r2SCAN+rVV10 gives Ti17N18 in P3m1 a bulk modulus B of 295 GPa.
When LaAl2 (Fd-3m) is measured, the bulk modulus is 69 GPa. r²SCAN gives LaAl2 in P6/mmm a bulk modulus B of 63 GPa.
r2SCAN+U gives VMoO2 in Pc a formation energy per atom of -1.73 eV atom⁻¹.
r²SCAN gives ordered Ba0.5Sr0.5ThSc2PtGeN in Pmma a shear modulus of 38 GPa and an E of 93 GPa.